Simulation summary

With r2SCAN + SOC, we obtain for orthorhombic BaSi2 (remark: The undoped crystal's own electrons and holes change the coefficient by 10 μV/K or more up to 10¹⁸ per cm³ at 900 K, and the second set's often at heavier doping and lower temperature too. Those values hang on the gap, and on giving electrons and holes the same relaxation time. r2SCAN usually makes a gap too narrow. HSE06 gives these bands a gap of 1.28 eV) an undoped thermopower at 600 K with ∇T along a of 458 μV K⁻¹, an undoped thermopower at 900 K with ∇T along a of 296 μV K⁻¹, an intrinsic b-axis thermopower at 600 K of -436 μV K⁻¹, an intrinsic b-axis thermopower at 900 K of -444 μV K⁻¹, a thermoelectric power of the undoped crystal parallel to the c axis at 600 K of -276 μV K⁻¹ and a thermoelectric power of the undoped crystal parallel to the c axis at 900 K of -295 μV K⁻¹.
With r2SCAN + SOC, we obtain for AgAlGeSe4 (I-4) an undoped thermopower at 900 K with ∇T along a of -458 μV K⁻¹ and a thermoelectric power of the undoped crystal parallel to the c axis at 900 K of -701 μV K⁻¹.
Calculations on tetradymite-type Bi2Te2Se (R-3m) with HSE06 + SOC yield an intrinsic thermopower at 300 K of -63 μV K⁻¹, an intrinsic thermopower at 600 K of -34 μV K⁻¹ and an intrinsic thermopower at 900 K of -25 μV K⁻¹.
With r2SCAN + SOC, we obtain for wurtz-stannite Cu2HgSiSe4 (remark: The undoped crystal's own electrons and holes change the coefficient by 10 μV/K or more up to 10¹⁹ per cm³ at 600 K and up to 10²⁰ at 900 K, and the second set's often at heavier doping and lower temperature too. Those values, of which some even have their sign reversed, hang on the gap, and on giving electrons and holes the same relaxation time. r2SCAN usually makes a gap too narrow. HSE06 gives these bands a gap of 1.01 eV) an intrinsic thermopower at 300 K of -391 μV K⁻¹, an intrinsic thermopower at 600 K of -205 μV K⁻¹ and an intrinsic thermopower at 900 K of -148 μV K⁻¹.